Calculations on ZnO (space group P63mc) (wurtzite structure, in shear on (0001) along [1-100], other stresses relaxed) with r2SCAN (remark: on a coarse k-mesh that may miss the band edges) yield an energy gap Eg at the strain of maximum r2SCAN stress of 1.04 eV.